Calculations on RbPbMn2Br8 (P-3) with r²SCAN yield a Curie temperature of 190 K, a mean-field transition temperature T_MF of 224 K, a T_CW of 224 K, a magnon stiffness constant D of 247 meV Å² and an A_exch of 2.3 pJ/m.
With r²SCAN, we obtain for Zr3Ni8Pt (R3m) a V_zz(Pt) of 1.33 ×10²¹ V/m² and a (V_xx − V_yy)/V_zz at the Pt site of 0.00.
With r2SCAN with HSE06 band edges, we obtain for F vacancy in SmOF (R-3m) (in the growth that favours it most) (remark: further charges may be stable) a formation energy (charge 0, Fermi level at VBM) of 0.55 eV.
With r2SCAN+U, we obtain for MnGaTaO6 (P42nm) an O c-axis RMS displacement at 298 K of 0.063 Å and a u_rms,⊥c(O, 298 K) of 0.071 Å.
Calculations on the 197Au Mössbauer parameters of BaCeAuSe2S (Cmcm) with r2SCAN+rVV10 yield a quadrupolar splitting for Au of -0.80 mm/s, a V_zz(Au) of -7.27 ×10²¹ V/m² and a (V_xx − V_yy)/V_zz at the Au site of 0.48.
With r2SCAN with HSE06 band edges, we obtain for Ti-site Nb (Nb_Ti) in Ca3Ti2O7 (Cmc21) (in the growth regime where the defect forms most readily) (remark: further charges may be stable) a formation energy (charge +1, Fermi level at VBM) of -3.65 eV.
With r²SCAN, we obtain for Y4Ga3Sn (Imm2) a DOS(E_F) (with SOC) of 0.52 per eV per atom.
With HSE06 with spin–orbit coupling, we obtain for Ba3SrBi2O9 (P-3m1) a thermopower S (undoped, T = 900 K) of -671 uV/K.
Calculations on CaSc2VO6 (P1) with r2SCAN+U yield a square root of the a-axis mean-square displacement of V at 298 K of 0.065 Å, a √⟨u_b²⟩ of V at 298 K of 0.063 Å, a V c-axis RMS displacement at 298 K of 0.064 Å, a square root of the a-axis mean-square displacement of O at 298 K of 0.077 Å, a √⟨u_b²⟩ of O at 298 K of 0.078 Å and an O c-axis RMS displacement at 298 K of 0.080 Å.
Calculations on Bi2Te2Se/HfNI bilayer with r2SCAN+rVV10 (remark: unreliable, as it has next to no gap) yield an interfacial dipole shift of 0.091 eV.
With r2SCAN with spin–orbit coupling, we obtain for Na2MnGeF6 (R3) a magnetocrystalline anisotropy constant of -0.0003 MJ/m³ and a magnetocrystalline anisotropy energy of -0.0003 meV per magnetic atom.
With r²SCAN, we obtain for RbPt(SO4)2 (P-1) a Rb root mean square displacement (1D RMSD) at 298 K of 0.150 Å, a Pt root mean square displacement (1D RMSD) at 298 K of 0.104 Å, a S root mean square displacement (1D RMSD) at 298 K of 0.112 Å and an O root mean square displacement (1D RMSD) at 298 K of 0.135 Å.
With r2SCAN with HSE06 band edges, we obtain for Sb-site W (W_Sb) in Sr3Ga3SbSi2O14 (P321) (in the growth regime where the defect forms most readily) a formation energy (charge +1, Fermi level at VBM) of -3.37 eV, a formation energy (charge 0, Fermi level at VBM) of 0.95 eV and a formation energy (charge -1, Fermi level at VBM) of 6.10 eV.
With r²SCAN, we obtain for BiCu2NpO2S2 (P4mm) a shortest Bi–O bond length of 2.28 Å, a shortest Cu–S bond length of 2.35 Å and a shortest Np–O bond length of 2.38 Å.
With r²SCAN, we obtain for Y3Au4Sn4 (Immm) a V_zz(Au) of -8.72 ×10²¹ V/m², a (V_xx − V_yy)/V_zz at the Au site of 0.55, an Au NQCC (absolute value) of 115 MHz and a highest nuclear quadrupole resonance frequency of gold of 60.5 MHz.
Calculations on Mn3NiAl4 (P4/mmm) with r2SCAN with spin–orbit coupling yield a magnetocrystalline anisotropy constant of 0.21 MJ/m³, a magnetocrystalline anisotropy energy of 0.045 meV per magnetic atom, a μ₀H_K of 1.6 T, a magnetic hardness parameter κ of 1.56 and a BH_max limit of 21 kJ/m³.
Calculations on Ca6Au2S (P21/c) with r²SCAN yield a V_zz(Au) of 11.2 ×10²¹ V/m², a (V_xx − V_yy)/V_zz at the Au site of 0.91, an Au NQCC (absolute value) of 148 MHz and a highest nuclear quadrupole resonance frequency of gold of 83.6 MHz.
With r2SCAN with spin–orbit coupling, we obtain for Ni9PdSb2 (P4/mmm) a magnetocrystalline anisotropy constant of 0.25 MJ/m³ and a magnetocrystalline anisotropy energy of 0.046 meV per magnetic atom.
With r²SCAN, we obtain for BaOsH9 (P63/mmc) a V_zz(Os) of -2.20 ×10²¹ V/m² and a (V_xx − V_yy)/V_zz at the Os site of 0.00.
Calculations on the 193Ir Mössbauer parameters of Ir2InB2 (I4/mmm) with r²SCAN yield a quadrupolar splitting for Ir of -0.77 mm/s, a V_zz(Ir) of -4.98 ×10²¹ V/m² and a (V_xx − V_yy)/V_zz at the Ir site of 0.00.
Calculations on the 197Au Mössbauer parameters of La6AuTe2 (P-62m) with r2SCAN+rVV10 yield a quadrupolar splitting for Au of 2.50 mm/s, a V_zz(Au) of 23.5 ×10²¹ V/m² and a (V_xx − V_yy)/V_zz at the Au site of 0.06.
Calculations on Ba4Ir3NbO12 (R-3m) with r2SCAN shifted to the HSE06 gap yield a linear absorption coefficient (direct transitions, 589 nm) of 26 per μm.
With r2SCAN with spin–orbit coupling, we obtain for WCr3Ir4 (I4/mmm) an orbital moment per Ir atom (M ∥ c) of 0.012 Bohr magnetons and a m_orb(Ir) for M ∥ a of 0.016 Bohr magnetons.
With r²SCAN, we obtain for ordered MgSe0.5S0.5 (I-42d) (remark: signs depend on the cell's orientation) an ionic contribution to the electro-optic coefficient r41 of -0.68 pm/V and an ionic contribution to the electro-optic coefficient r63 of -0.67 pm/V.
Calculations on the 193Ir Mössbauer parameters of Sr2MgIr2 (Immm) with r²SCAN yield a quadrupolar splitting for Ir of -2.70 mm/s, a V_zz(Ir) of -16.4 ×10²¹ V/m² and a (V_xx − V_yy)/V_zz at the Ir site of 0.64.
With HSE, we obtain for the Y-Y pair (Y_Sn–Y_Sn) in α-tin monoxide a binding energy E_b (energy cost of separating the pair) for Y_Sn (q = +1) + Y_Sn (q = +1) + 2 e⁻ → (Y_Sn-Y_Sn) (q = 0) of 0.78 eV.
With r2SCAN+rVV10, we obtain for Rb2Ag2UTe4 (C2/m) a V_zz(Rb) of -1.45 ×10²¹ V/m², a (V_xx − V_yy)/V_zz at the Rb site of 0.10, a Rb NQCC (absolute value) of 4.67 MHz, a highest nuclear quadrupole resonance frequency of rubidium of 2.34 MHz, a V_zz(Ag) of -1.11 ×10²¹ V/m² and a (V_xx − V_yy)/V_zz at the Ag site of 0.72.
With r2SCAN+rVV10 with HSE06 band edges, we obtain for Bi2GeTe4(0001) (R-3m)/ZnTiO3(0001) (R-3) (remark: this method missed its lab check) a barrier height for electrons going from ZnTiO3 to Bi2GeTe4 of -3.03 eV.
Calculations on CdTiO3 (cadmium titanate) (Pmc21) with r²SCAN yield a polaronic hole mass of 9.8 m_e.
With HSE06 with spin–orbit coupling, we obtain for holes in Sb4SiTe7 (P-3m1) a 300 K Seebeck coefficient when doped to 1e+21 carriers per cubic centimeter of 6 uV/K.
With r²SCAN, we obtain for the 197Au Mössbauer spectrum of La2Rh3Au4 (Fmmm) a quadrupolar splitting for Au of -2.38 mm/s, a V_zz(Au) of -21.0 ×10²¹ V/m² and a (V_xx − V_yy)/V_zz at the Au site of 0.66.
Calculations on Ag2HgSnTe3S (Cm) with r2SCAN+rVV10 yield a square root of the a-axis mean-square displacement of Ag at 298 K of 0.206 Å, a √⟨u_b²⟩ of Ag at 298 K of 0.206 Å, an Ag c-axis RMS displacement at 298 K of 0.214 Å, a square root of the a-axis mean-square displacement of Hg at 298 K of 0.203 Å, a √⟨u_b²⟩ of Hg at 298 K of 0.179 Å and a Hg c-axis RMS displacement at 298 K of 0.180 Å.